With r²SCAN, we obtain for Hf3Pb2N2 (R-3m) a magnetic moment per atom of 0.00 μ_B/atom.
Calculations on Ca2SnS4 (Cmmm) with r²SCAN+rVV10 yield a magnetic moment per atom of 0.00 μ_B/atom.
With r²SCAN, we obtain for monoclinic Ta3NbMn4Co8Sb8 (C2) a magnetic moment per atom of 0.67 μ_B/atom.
With r²SCAN, we obtain for tetragonal BaCaSi (P4/nmm) a magnetic moment per atom of 0.00 μ_B/atom.
With r²SCAN, we obtain for BaY4Au4 (Immm) a magnetic moment per atom of 0.00 μ_B/atom.
Calculations on tetragonal Mn2Ga3 (P4/m) with r²SCAN yield a magnetic moment per atom of 0.00 μ_B/atom.
Calculations on cubic TaCoSi (F-43m) with r²SCANh yield a magnetic moment per atom of 0.00 μ_B/atom.
Calculations on C54-TiSi2 with PBEsol yield a magnetic moment per atom of 0.00 μ_B/atom.
With B3LYP, we obtain for Rh15B16IO48 (P-1) a magnetic moment per atom of 0.00 μ_B/atom.
Calculations on Ba6PbCo2W3O18 (P-3m1) with r²SCAN yield a magnetic moment per atom of 0.00 μ_B/atom.
With r²SCAN, we obtain for trigonal Hf2Zr2Hg2CN2 (P-3m1) a magnetic moment per atom of 0.00 μ_B/atom.
With r²SCAN+rVV10, we obtain for cubic CsInF3 (Fm-3m) a magnetic moment per atom of 0.00 μ_B/atom.
With r²SCAN, we obtain for orthorhombic AcTaO4 (Cmc2_1) a magnetic moment per atom of 0.00 μ_B/atom.
Calculations on orthorhombic Mg31SiTe24S8 (Cmm2) with HSEsol yield a magnetic moment per atom of 0.00 μ_B/atom.
With HSE06+D3, we obtain for orthorhombic SbF3 (Ama2) a magnetic moment per atom of 0.00 μ_B/atom.
Calculations on trigonal Ni2In2Ga (P-3m1) with r²SCAN yield a magnetic moment per atom of 0.00 μ_B/atom.
Calculations on tetragonal Fe3Co2B3 (I-42m) with r²SCAN yield a magnetic moment per atom of 1.16 μ_B/atom.
Calculations on orthorhombic Cu3PSe2S2 (Pmn2_1) with HSE06 yield a magnetic moment per atom of 0.00 μ_B/atom.
Calculations on Sc3InO6 (Pcca) with r²SCAN yield a magnetic moment per atom of 0.00 μ_B/atom.
With r²SCAN, we obtain for orthorhombic BaMn2AsN (Cmcm) a magnetic moment per atom of 0.00 μ_B/atom.
With r²SCAN+rVV10, we obtain for Bi2VSbO6(SeO4)2 (P-31c) a magnetic moment per atom of 0.00 μ_B/atom.
Calculations on hexagonal Zr3GeC2 (P6_3/mmc) with r²SCAN yield a magnetic moment per atom of 0.00 μ_B/atom.
With r²SCAN+rVV10, we obtain for La4Ge3 (I-43d) a magnetic moment per atom of 0.00 μ_B/atom.
With r²SCAN+rVV10, we obtain for HfSn2S6 (P-31m) a magnetic moment per atom of 0.00 μ_B/atom.
With r²SCAN, we obtain for monoclinic Hf (Cm) a magnetic moment per atom of 0.00 μ_B/atom.
With r²SCAN, we obtain for tetragonal Li2MgZn2Sn2S8 (P-4) a magnetic moment per atom of 0.00 μ_B/atom.
With r²SCAN, we obtain for cubic Sr2LaSb3O11 (Pn-3) a magnetic moment per atom of 0.00 μ_B/atom.
Calculations on Y3AmGe3 (R3c) with r²SCAN (remark: the magnetic order is undecided) yield a magnetic moment per atom of 0.00 μ_B/atom.
With r²SCAN, we obtain for monoclinic Ba2ZnGa (P2_1/m) (remark: the magnetic order is undecided) a magnetic moment per atom of 0.14 μ_B/atom.
With r²SCAN, we obtain for α-SnO (P4/nmm) a magnetic moment per atom of 0.00 μ_B/atom.
With r²SCANh, we obtain for monoclinic TlCuZn14S16 (Cm) a magnetic moment per atom of 0.00 μ_B/atom.
Calculations on orthorhombic SmPd2Pb (Pmma) with PBEsol (remark: 4f moments left out) yield a magnetic moment per atom of 0.00 μ_B/atom.